When a neutral Sb vacancy in hexagonal BaPtSb in P-6m2 (supercell of 24 atoms) is calculated with DFT (r2SCAN), the average outward movement of the atoms coordinating the defect site is 0.200 Å and the maximum change in position of a host atom is 0.200 Å. We ran DFT (r2SCAN) on a neutral P vacancy in orthorhombic TaNbAsP in Imm2 (supercell of 36 atoms) and found that its average outward movement of the atoms coordinating the defect site is 0.024 Å and its maximum change in position of a host atom is 0.060 Å. When a neutral O vacancy (next to 2 Si) in orthorhombic HfSiO$_{4}$ in Cmmm (supercell of 24 atoms) is calculated with DFT (PBE), the average outward movement of the atoms coordinating the defect site is 0.323 Å and the maximum change in position of a host atom is 0.359 Å. When a neutral W-on-Nb antisite in NbW2 in I4/mmm (under -1.6% of biaxial strain in the (001) plane, 27-atom cell) is calculated with DFT (PBE), the average outward movement of the atoms coordinating the defect site is -0.016 Å and the maximum change in position of a host atom is 0.016 Å. We ran DFT (PBEsol) on a neutral Ti vacancy in orthorhombic TiSi in Cmmm (supercell of 32 atoms) and found that its average outward movement of the atoms coordinating the defect site is -0.059 Å and its maximum change in position of a host atom is 0.145 Å. When a neutral Se vacancy (6-fold site) in Sb2SeTe2 in P1 (30-atom cell) is calculated with PBE+D3(BJ), the average outward movement of the atoms coordinating the defect site is -0.085 Å and the maximum change in position of a host atom is 0.390 Å. We ran DFT (PBEsol) on a neutral N vacancy in trigonal WN in P-3m1 (supercell of 36 atoms) and found that its average outward movement of the atoms coordinating the defect site is -0.011 Å and its maximum change in position of a host atom is 0.026 Å. When a neutral As vacancy (site 2 of 2) in TiP-type ZrAs (supercell of 32 atoms) is calculated with DFT (PBE), the average outward movement of the atoms coordinating the defect site is 0.084 Å and the maximum change in position of a host atom is 0.097 Å. When a neutral Mo vacancy in hexagonal TaW$_{2}$Mo$_{2}$N$_{5}$ in P-6m2 (supercell of 40 atoms) is calculated with DFT (PBE), the average outward movement of the atoms coordinating the defect site is 0.029 Å and the maximum change in position of a host atom is 0.132 Å. We ran DFT (PBEsol) on a neutral As-on-Ga antisite in rhombohedral GaAlAsSb in R3m (supercell of 28 atoms) and found that its average outward movement of the atoms coordinating the defect site is 0.130 Å and its maximum change in position of a host atom is 0.329 Å. When a neutral Cr vacancy in hexagonal TaMo$_{2}$CrN$_{4}$ in P-6m2 (supercell of 32 atoms) is calculated with DFT (PBEsol), the average outward movement of the atoms coordinating the defect site is 0.056 Å and the maximum change in position of a host atom is 0.156 Å. We ran DFT (r2SCAN) on a neutral Zr-on-Hf antisite in orthorhombic Hf$_{2}$ZrSnO$_{8}$ in Fmm2 (supercell of 24 atoms) and found that its average outward movement of the atoms coordinating the defect site is 0.021 Å and its maximum change in position of a host atom is 0.022 Å. We ran DFT (r2SCAN) on a neutral Ge vacancy (next to 3 Ge and 1 Si) in trigonal Ge$_{3}$Si$_{2}$C in P3m1 (supercell of 24 atoms) and found that its average outward movement of the atoms coordinating the defect site is -0.193 Å and its maximum change in position of a host atom is 0.232 Å. When a neutral vacancy in 2H-Au (supercell of 36 atoms) is calculated with DFT (PBE), the average outward movement of the atoms coordinating the defect site is -0.053 Å and the maximum change in position of a host atom is 0.063 Å. When a neutral Si vacancy (4-fold site) in tetragonal ZrCuSi$_{2}$ in P4/nmm ((001) biaxial strain ε = -1% (indexed on the ordered crystal's axes), 32 atoms per cell) is calculated with DFT (PBE), the average outward movement of the atoms coordinating the defect site is -0.077 Å and the maximum change in position of a host atom is 0.077 Å. When a neutral Si vacancy in Cr3Si in Pm-3n (32-atom cell) is calculated with DFT (PBEsol), the average outward movement of the atoms coordinating the defect site is -0.056 Å and the maximum change in position of a host atom is 0.056 Å. When a neutral In-on-Ga antisite (site 2 of 3) in trigonal InGa$_{3}$Al$_{2}$P$_{6}$ in P3m1 (supercell of 36 atoms) is calculated with DFT (PBE), the average outward movement of the atoms coordinating the defect site is 0.139 Å and the maximum change in position of a host atom is 0.143 Å. When a neutral Mo vacancy in monoclinic V$_{2}$TaMoC$_{4}$ in C2/m (supercell of 32 atoms) is calculated with DFT (PBEsol), the average outward movement of the atoms coordinating the defect site is -0.015 Å and the maximum change in position of a host atom is 0.109 Å. When a neutral S vacancy (site 1 of 3) in MoSSe in Cm (27-atom cell) is calculated with PBE+D3(BJ), the average outward movement of the atoms coordinating the defect site is -0.011 Å and the maximum change in position of a host atom is 0.069 Å. When a neutral Pt vacancy in damiaoite (PtIn$_{2}$) (supercell of 24 atoms) is calculated with DFT (PBEsol), the average outward movement of the atoms coordinating the defect site is -0.061 Å and the maximum change in position of a host atom is 0.061 Å. We ran DFT (r2SCAN) on a neutral W vacancy (next to 2 Mo, 2 Ta and 4 W) in monoclinic TaW$_{5}$Mo$_{2}$ in Pm (supercell of 32 atoms) and found that its average outward movement of the atoms coordinating the defect site is -0.031 Å and its maximum change in position of a host atom is 0.091 Å. We ran DFT (PBE) on a neutral W-on-Al antisite (site 5 of 5) in trigonal WMoAl$_{10}$ in P312 (supercell of 36 atoms) and found that its average outward movement of the atoms coordinating the defect site is -0.018 Å and its maximum change in position of a host atom is 0.059 Å. We ran DFT (PBEsol) on a neutral In vacancy (site 2 of 4) in monoclinic In$_{4}$Ga$_{3}$As$_{7}$ in Cm (supercell of 42 atoms) and found that its average outward movement of the atoms coordinating the defect site is -0.440 Å and its maximum change in position of a host atom is 0.489 Å. We ran DFT (PBE) on a neutral Ge-on-Hf antisite in scheelite-type HfGeO$_{4}$ (supercell of 24 atoms) and found that its average outward movement of the atoms coordinating the defect site is -0.026 Å and its maximum change in position of a host atom is 0.183 Å. We ran DFT (PBE) on a neutral Zr vacancy in Zr2MoRh3 in R-3m (24-atom cell) and found that its average outward movement of the atoms coordinating the defect site is -0.042 Å and its maximum change in position of a host atom is 0.406 Å. When a neutral As vacancy in tetragonal Cu$_{2}$As in P4/nmm (supercell of 24 atoms) is calculated with DFT (PBEsol), the average outward movement of the atoms coordinating the defect site is -0.047 Å and the maximum change in position of a host atom is 0.117 Å. When a neutral C vacancy (site 2 of 4) in tetragonal MgHfOs$_{2}$C$_{4}$ in P4mm (supercell of 32 atoms) is calculated with DFT (PBE), the average outward movement of the atoms coordinating the defect site is -0.162 Å and the maximum change in position of a host atom is 0.171 Å. When a neutral C vacancy (next to 2 Ta and 4 V) in tetragonal Ta$_{2}$VC$_{3}$ in I4/mmm (supercell of 30 atoms) is calculated with DFT (PBEsol), the average outward movement of the atoms coordinating the defect site is 0.172 Å and the maximum change in position of a host atom is 0.208 Å. We ran DFT (PBEsol) on a neutral Cu-on-Al antisite in tetragonal AlCu in P4/mmm (supercell of 32 atoms) and found that its average outward movement of the atoms coordinating the defect site is -0.027 Å and its maximum change in position of a host atom is 0.094 Å. When a neutral Cu-on-Pt antisite in L11 PtCu (supercell of 32 atoms) is calculated with DFT (PBE), the average outward movement of the atoms coordinating the defect site is -0.025 Å and the maximum change in position of a host atom is 0.027 Å. When a neutral Mg vacancy in tetragonal Mg$_{4}$ZnO$_{5}$ in I4/m (supercell of 40 atoms) is calculated with DFT (PBEsol), the average outward movement of the atoms coordinating the defect site is 0.145 Å and the maximum change in position of a host atom is 0.215 Å. When a neutral O vacancy (site 2 of 6) in Ga3AlO6 in Cm (30-atom cell) is calculated with DFT (PBEsol), the average outward movement of the atoms coordinating the defect site is -0.086 Å and the maximum change in position of a host atom is 0.247 Å.